Calculated properties

r2SCAN, from the elastic constants gives InGa3N4 [P-43m] a compressional wave speed in the polycrystal of 6.86 km s⁻¹, a polycrystalline transverse sound velocity of 3.80 km s⁻¹ and a θ_D from the elastic constants C_ij of 537 K.

hybrid DFT (HSE06) gives InBO2 [P-6m2] a calculated min. direct gap of 1.52 eV and a calculated band-gap energy (incl. SOC) of 0.90 eV.

r2SCAN+U gives FeB4O7 [Cmcm, orthorhombic] a shear modulus of 122 GPa and a Young's modulus (Y) of 310 GPa.

Boltzmann equation in r2SCAN gives GaMg2LiTe4 [I-42m, tetragonal] (temperature: 300) a mean phonon thermal conductivity at 300 K calculated with the r2SCAN functional of 7.1 W/(m·K), a lattice thermal conductivity along the least conductive direction at 300 K (BTE, r2SCAN) of 6.39 W/(m·K), a lattice thermal conductivity anisotropy ratio κ_max/κ_min at 300 K (BTE, r2SCAN) of 1.31, a mean ratio of phonon line width to phonon frequency at 300 K (DFT-BTE, r2SCAN) of 1.12 % and a proportion of κ_L due to wave-like phonon tunnelling at 300 K (Boltzmann equation, r2SCAN) of 0.97 %.

r2SCAN+D4 gives HfSc2H6 [P-3m1, trigonal] a magnetic moment of 0.00 μ_B/atom.

DFT (r2SCAN) predicts that a (101) slab of Au2Na4O [P4/nmm, tetragonal] has an E_vac − E_F of 2.48 eV.

DFT (r2SCAN) gives Sc6S5 [C2/m, monoclinic] a bulk modulus B of 96 GPa.

r2SCAN+rVV10 gives In3Te4 [R-3m, rhombohedral] a ρ of 6.55 g/cm^3, a formation energy ΔE_cp relative to the most competing phases of 23 meV per atom, a cohesive energy per atom of 2.97 eV per atom and a density of states at the Fermi level of 0.18 per eV per atom.